Simulation summary

cubic Cu [Fm-3m], decohesion at a (100) layer of phosphorus atoms substituting for copper, 3.92 P per nm² or 1 per 4 primitive cells of the plane, neutral cell, cut between atomic planes 1.79 Å apart
functional: RPBE on rescaled r2SCAN geometries
remark: the same calculation in r2SCAN missed its lab check
change in the relaxed work of separation per P atom (its segregation energy from the crystal to the new surface, negative if it embrittles): -0.67 eV
relative change in the relaxed work of separation (from the pure crystal's): -15.9 %